hcp Ru (10-13)[1-210] symmetric tilt grain boundary containing Cu, A = 0.67 nm² per solute by r²SCAN (remark: not checked against measurements; the host has moments that may be an artifact) → surface segregation energy from a substitutional site in bulk Ru, solute at its most stable site on either fracture surface (negative if bound) -1.32 eV
monoclinic zirconium dioxide, oxygen-site nitrogen, 4e site, 3 Zr + 1 O neighbors, mean distance 2.21 Å by HSE06 (remark: a further charge may be stable; the carriers may be the host's own; a charge may not be stable; not checked against measurements) → most positive stable charge state 5 e
SiI4 on the Co/Si-terminated (100) surface of CoSi by rev-vdW-DF2 (remark: an adsorbate has partly split) → minimum bond length from adsorbed-species iodine to surface cobalt 2.55 Å, shortest Si-Si bond length at the adsorbate/surface interface 2.44 Å, longest I-Si bond length in the adsorbate 2.97 Å
Hf in place of Zr at the head-to-tail 90° domain wall on (011) in polar orthorhombic (Pca21) Hf0.5Zr0.5O2, a twin that exchanges b and c, by the operation (a,c,b), cations ordered in planes that alternate along a, charge 0, defect at (0.5, 0.5, 0) of the non-polar parent's cell, one defect per 75 Å² of wall by r2SCAN on r2SCAN+rVV10 geometries (remark: not checked against measurements) → defect–domain-wall binding energy (positive = attractive) -0.003 eV, defect energy offset between the two domains, magnitude 0.000 eV